First-principles data

tetragonal ZnP in P4$_{2}$/mnm, No. 136 (spin polarisation off) was studied in r²SCAN+rVV10, where its density equals 4.30 g/cm³ and its energy of cohesion equals 2.88 eV atom⁻¹. monoclinic SnFe$_{4}$Se$_{3}$S$_{2}$ in P2$_{1}$/m, No. 11 was studied in r²SCAN+rVV10, where its atomic volume equals 21.5 Å^3/atom. Within r²SCAN, tetragonal Ni$_{4}$VTi$_{5}$ in P4/m, No. 83 is found to have a density of 6.32 g/cm³, a formation energy with respect to competing phases of 26 meV per atom, an energy of cohesion of 4.97 eV atom⁻¹ and a density of states at the Fermi energy of 0.60 per eV per atom. tetragonal TcNb$_{2}$(105) in I4/mmm, No. 139 was studied in r²SCAN, where its surface energy per unit area equals 2.94 J/m2. LaAu2InO4 in P-1 was studied in r²SCAN, where its atomic volume equals 15.6 Å^3/atom. MnCu in P4/nmm was studied in r²SCAN, where its enthalpy of formation equals -0.06 eV atom⁻¹. Within r²SCAN, hexagonal NiMn$_{3}$Y$_{2}$ in P6$_{3}$/mmc, No. 194 is found to have an enthalpy of formation of -0.13 eV atom⁻¹. Fe2O3 in Cmc21 was studied in HSE, where its net magnetization equals 0.00 μ_B/atom. When Fe2O3 (γ) is measured, the saturation moment per atom is 0.472 μB (4.2 K). orthorhombic V$_{2}$Nb$_{5}$N$_{8}$ in Cmcm, No. 63 was studied in r²SCAN, where its shear elastic modulus equals 171 GPa and its tensile modulus equals 426 GPa. rhombohedral VMg$_{3}$O$_{4}$ in R$\bar{3}$m, No. 166 was studied in HSE, where its calculated energy gap equals 3.20 eV. orthorhombic GaGeSb in Imma, No. 74 was studied in r²SCAN+rVV10, where its atomic volume equals 26.9 Å^3/atom. hexagonal ZrAu$_{2}$OSe$_{4}$ in P6$_{3}$/mmc, No. 194 was studied in r²SCAN+rVV10, where its atomic volume equals 19.4 Å^3/atom. Mn3B in I-4 was studied in r²SCAN, where its density equals 7.15 g/cm³, its energy of cohesion equals 4.12 eV atom⁻¹ and its density of states at the Fermi energy equals 0.464 per eV per atom. Within r²SCAN, rhombohedral CrLiO$_{3}$ in R3c, No. 161 is found to have a density of 3.89 g/cm³, a formation energy with respect to competing phases of 186 meV per atom, an energy of cohesion of 4.69 eV atom⁻¹ and a density of states at the Fermi energy of 0.17 per eV per atom. Within r²SCAN, cubic AlBeB in F$\bar{4}$3m, No. 216 is found to have an enthalpy of formation of -0.10 eV atom⁻¹. Within diffusion Monte Carlo on cohesion (with LDA's fixed nodes, against r²SCAN), arsenolite (arsenic trioxide) is found to have a DMC correction to E$_{coh}$ of -0.02 eV atom⁻¹. monoclinic GaAuPd$_{2}$O$_{5}$ in P2$_{1}$/m, No. 11 was studied in r²SCAN+rVV10, where its enthalpy of formation equals -0.87 eV atom⁻¹. rhombohedral IrMg$_{3}$O$_{6}$ in R3, No. 146 was studied in r²SCAN, where its enthalpy of formation equals -2.07 eV atom⁻¹. Within a test of r²SCAN+U's magnetic order (no splitting calculated), tetragonal cupric oxide (CuO) in I4$_{1}$/acd, No. 142 (remark: not an altermagnet) is found to have an average altermagnetic spin splitting (HSE06) of 0.000 eV. rhombohedral Bi$_{2}$Au$_{3}$Rb$_{2}$Cs in R$\bar{3}$m, No. 166 was studied in r²SCAN, where its density equals 7.67 g/cm³ and its energy of cohesion equals 2.58 eV atom⁻¹. Within r²SCAN, cubic CuPtLi$_{2}$(111) in Fm$\bar{3}$m, No. 225 (remark: perhaps lowered by a distortion) is found to have a surface energy per unit area of 0.96 J/m2. Within r²SCAN+U, rhombohedral GaFeMnNi$_{3}$O$_{8}$(11$\bar{2}$3) in R3m, No. 160 is found to have a surface energy per unit area of 1.66 J/m2. rhombohedral Al$_{3}$Zn$_{5}$Cu$_{2}$Ni$_{8}$Ta$_{2}$ in R3m, No. 160 was studied in r²SCAN, where its shear elastic modulus equals 47.6 GPa and its tensile modulus equals 131 GPa. Within r²SCAN, tetragonal PdFe$_{2}$Mn in P4/mmm, No. 123 is found to have an enthalpy of formation of -0.10 eV atom⁻¹. orthorhombic VCrCuSe$_{4}$ in Imma, No. 74 was studied in r²SCAN+rVV10, where its atomic volume equals 19.7 Å^3/atom. trigonal MnMoSb$_{2}$ in P3m1, No. 156 was studied in r²SCAN+rVV10, where its enthalpy of formation equals -0.07 eV atom⁻¹. MgHfZn2 in P4/mmm was studied in r²SCAN, where its atomic volume equals 17.4 Å^3/atom. Within r²SCAN+rVV10, monoclinic Fe$_{2}$TaAs$_{3}$ in P2$_{1}$/m, No. 11 is found to have an atomic volume of 15.4 Å^3/atom. Within r²SCAN+rVV10, trigonal PtSeO$_{5}$ in P3, No. 143 is found to have a density of 6.34 g/cm³, a formation energy with respect to competing phases of 75 meV per atom and an energy of cohesion of 3.86 eV atom⁻¹. orthorhombic WZn$_{3}$O$_{6}$ in Pbca, No. 61 was studied in r²SCAN, where its atomic volume equals 11.3 Å^3/atom. Ru2TaIn in Fm-3m was studied in r²SCAN, where its shear elastic modulus equals 124 GPa and its tensile modulus equals 319 GPa. Within r²SCAN+U, monoclinic VTi$_{2}$O$_{6}$ in P2$_{1}$, No. 4 is found to have a shear elastic modulus of 107 GPa and a tensile modulus of 272 GPa.